- Ta2O5 (tantalum(V) oxide) in Cmmm: PBEsol lattice constant a 3.839 Å, lattice constant b 13.01 Å, lattice constant c 3.860 Å
- In2GeSiO7 in Cm: r2SCAN volume 12.5 Å³/atom
- VNiSi in F-43m, (110) surface, 5.7 Å film: PBEsol mean distance to the nearest neighbour 2.293 Å, distance between the film's outermost nuclei 3.931 Å, shortest distance between two atoms 2.259 Å
- WZrC2 in P-6m2: WC (remark: doubtful: it includes the strain energy of another functional's geometry) formation energy -0.20 eV/atom
- Cu2SSe in P3m1, Sb_Se defect (site 2 of 3), Sb doping level: 11.1%: PBEsol lattice constant a 3.798 Å, lattice constant c 16.97 Å, mean distance from the doped site to its 4 nearest neighbours 2.531 Å, change in volume per atom 1.019 %
- SnSi2Ge3 in Imm2, (010) surface, 18.0 Å film, hydrogen-capped: LDA ionization potential 4.24 eV
- Zn2GeS4 in I-42m, (101) surface, 9.3 Å film: PBE electron affinity 3.61 eV
- TiN (titanium mononitride), (110) thin film, thickness ~9 Å, Cr replacing the outermost Ti atoms: PBE density of states within about 0.2 eV of the Fermi level 0.538 states/eV per atom, spin polarisation near the Fermi level 29.48 %
- WSSe, I_S defect in a sheet, on 1 of 12 sublattice sites: RPBE (remark: doubtful) work function 3.28 eV
- Nb3B2 in P4/mbm, (100) surface, 6.2 Å film: PBEsol work function 3.99 eV [experiment: Nb3B2 (P4/mbm): work function = 3.37 eV (298 K)]
- ε-SnAg3(100) slab, 7.2-Å-thick slab: PBE (remark: doubtful: it includes the strain energy of another functional's geometry) surface energy 0.52 J/m2
- As2Se3 in C2/m, sheet, 4 layers: PBE+D4 ionization potential 5.10 eV
- As2Sb2Se3Te3 in Cm, As_Sb (q = 0) defect (site 1 of 2), supercell size: 30 atoms, reference: pure elements: PBE+D3(BJ) formation energy 0.27 eV
- Zn2MgTe3(11-20) slab in P3m1, 6.5-Å-thick slab: HSE06@PBE calculated band gap 2.56 eV
- W (wolfram), (110) surface, 13.4-Å-thick slab: rev-vdW-DF2 density of states within about 0.2 eV of the Fermi level 0.617 states/eV per atom
- PbSe (lead(II) selenide) in Cmcm, 2D sheet, 3L: PBE calculated band gap 0.96 eV [experiment: bulk PbSe (halite, Fm-3m): band gap = 0.27 eV]
- HfZrCN in R3m, neutral Hf-on-Zr antisite, 28-atom cell: revPBE density of states within about 0.4 eV of the Fermi level 0.235 states/eV per atom
- Cu2Cs6SO in P-3m1: r2SCAN (remark: doubtful: it includes the strain energy of another functional's geometry) formation energy -0.45 eV/atom
- K6Si2O7 in P21/c, neutral O vacancy (site 2 of 4), 30-atom cell, from the pure elements: PBEsol (remark: doubtful: it includes the strain energy of another functional's geometry) formation energy 5.87 eV
- HfZrTi2Si8 in Amm2, neutral Si vacancy (site 6 of 6), 36-atom cell, from the pure elements: PBEsol formation energy 1.68 eV
- monoclinic Nb6C5 in C2/m, (110) surface, 9.1 Å film: PBE work function 3.34 eV
- NbSSe in P-6m2, S_i (q = 0) defect, 36-atom simulation cell: PBE+D3(BJ) largest shift of a host atom 2.045 Å
- Co3NiCu2 in C2/m, (100) surface, 4.1 Å film: LDA magnetic moment 0.93 μB/atom
- Sb4S3Te3 in Cm, 2D sheet, layer number N = 1: HSE06@PBE calculated band gap 1.23 eV
- Cs2SiAsP in Ima2: MACE-MPA-0 (machine-learned potential) formation energy -0.48 eV/atom
- MoWGe2Si2 in P4mm, Ga_Ge defect (next to 1 Mo, 5 Si and 4 W), Ga doping level: 6.25%: PBEsol lattice constant a 3.249 Å, lattice constant c 8.028 Å, mean distance from the doped site to its 10 nearest neighbours 2.672 Å, change in volume per atom 0.037 %
- AlGaInP3(11-20) slab in P3m1, 4.0-Å-thick slab: PBE ionization potential 5.57 eV
- GaIn3Se3S in P3m1, P_Se defect (site 2 of 3), -1.5% biaxial strain in the (0001) plane (indexed on the ordered cell), 1 in 12: PBE+D3(BJ) lattice constant a 3.867 Å, lattice constant c 16.37 Å, mean distance from the doped site to its 3 nearest neighbours 2.353 Å, change in volume per atom -1.835 %
- α-Ga2O3 in R-3c, (0001) surface, 6.7 Å film: PBEsol electron affinity 4.09 eV [experiment: Ga2O3 (C2/m): electron affinity = 4 eV (approximate)]
- MoTi3Si2C6 in C2, V_C (q = 0) defect (site 1 of 3), 36-atom simulation cell: r2SCAN density of states within about 0.4 eV of the Fermi level 0.449 states/eV per atom
- BaSb2 in C2/m, (010) surface, 12.9 Å film: PBE surface energy 0.33 J/m2
- BaSrTi2O6 (BST 50/50) in I4mm: LDA calculated widest gap near the Fermi level 1.711 eV, calculated gap between filled and empty levels 1.711 eV [experiment: Ba0.5Sr0.5TiO3 (alloy, Pm-3m): optical gap = 3.96 eV (film)]